## NdVO₄ (I4₁/amd, #141)
DFT-r2SCAN results
compression modulus: 128 GPa

## NaCu₄P₂ (R3̄m, #166)
DFT-r2SCAN results
compression modulus: 73 GPa

## Mn₂Fe₃B₄ (Immm, #71)
DFT-r2SCAN results
compression modulus: 201 GPa

## ScCuSn (P63mc)
DFT-r2SCAN results
compression modulus: 93 GPa